At the HSE06 level, a Si dangling bond (backed by two Si and one Ge) with added F near the interface of SiO2 on Si0.75Ge0.25(110) strained to Si (0.9 Å into the Si0.75Ge0.25 from interface 2) (remark: one site in one model; the site was built around H, so may be tight; a lower structure may be missing; not checked against measurements) shows a binding energy (positive if bound) relative to interstitial F 9.5 Å into the Si0.75Ge0.25 (Fermi level at the VBM of Si0.75Ge0.25) of 2.39 eV, a binding energy (positive if bound) relative to interstitial F 9.5 Å into the Si0.75Ge0.25 (Fermi level at mid-gap of Si0.75Ge0.25) of 2.84 eV and a binding energy (positive if bound) relative to interstitial F 9.5 Å into the Si0.75Ge0.25 (Fermi level at the CBM of Si0.75Ge0.25) of 2.58 eV.